1. wurtzite Zn0.67Mg0.33O with Sc on 4.17% of the cation sites and compensating vacancies on 2.08% of the cation sites, stress-free, one quasi-random Zn29Mg16Sc2O48 cell, uniform polarization reversal through the layered hexagonal structure: r2SCAN spontaneous polarization (half the charge switched along c) 75.3 μC/cm²
2. ZnS (wurtzite), Mg content 25% of cation sites, stress-free, one quasi-random Zn36Mg12S48 cell, uniform polarization reversal through the layered hexagonal structure: r2SCAN spontaneous polarization (half the charge switched along c) 61.3 μC/cm²
3. wurtzite Al0.75Sc0.25N with oxygen substituted on 6.25% of anion sites and a compensating cation-vacancy concentration of 2.08% of cation sites, (0001) film at -2% biaxial strain, one quasi-random Al35Sc12N45O3 cell, uniform polarization reversal through the layered hexagonal structure: r²SCAN+rVV10 spontaneous polarization (half the charge switched along c) 123.7 μC/cm², mean travel of the anions relative to the cations 1.183 Å, effective charge of an anion over its travel -2.87 e
4. Al0.67Sc0.33N (wurtzite), Y content 16.7% of cation sites, (0001) film at -3% biaxial strain, one quasi-random Al24Sc16Y8N48 cell, uniform polarization reversal through the layered hexagonal structure: r²SCAN+rVV10 spontaneous polarization (half the charge switched along c) 111.1 μC/cm², mean travel of the anions relative to the cations 1.161 Å, effective charge of an anion over its travel -2.95 e
5. BeO (wurtzite), Mg content 41.7% of cation sites, stress-free, one quasi-random Be28Mg20O48 cell, uniform polarization reversal through the layered hexagonal structure: LDA spontaneous polarization (half the charge switched along c) 95.3 μC/cm²
6. Zn,O-codoped wurtzite Al0.67Sc0.33N with 4.17% of the cation sites occupied by Zn and 4.17% of the anion sites by O, stress-free, one quasi-random Al30Sc16Zn2N46O2 cell, uniform polarization reversal through the layered hexagonal structure: LDA spontaneous polarization (half the charge switched along c) 102.5 μC/cm²
7. wurtzite AlN alloyed with Ga and Y at 8.33% and 8.33% of the cation sites, respectively, stress-free, one quasi-random Al40Ga4Y4N48 cell, uniform polarization reversal through the layered hexagonal structure: LDA spontaneous polarization (half the charge switched along c) 129.2 μC/cm²
8. aluminum-doped wurtzite Zn0.67Mg0.33O (8.33% of the cation sites) with 4.17% compensating cation vacancies, stress-free, one quasi-random Zn26Mg16Al4O48 cell, uniform polarization reversal through the layered hexagonal structure: r²SCAN+rVV10 spontaneous polarization (half the charge switched along c) 75.1 μC/cm², mean travel of the anions relative to the cations 1.076 Å, effective charge of an anion over its travel -2.00 e
9. wurtzite BeO with Zn on 25% of the cation sites, stress-free, one quasi-random Be36Zn12O48 cell, uniform polarization reversal through the layered hexagonal structure: r²SCAN+rVV10 spontaneous polarization (half the charge switched along c) 111.7 μC/cm², mean travel of the anions relative to the cations 1.110 Å, effective charge of an anion over its travel -1.98 e
10. AlN (wurtzite), Y content 33.3% of cation sites, (0001) film at -3% biaxial strain, one quasi-random Al32Y16N48 cell, uniform polarization reversal through the layered hexagonal structure: PBEsol spontaneous polarization (half the charge switched along c) 122.4 μC/cm²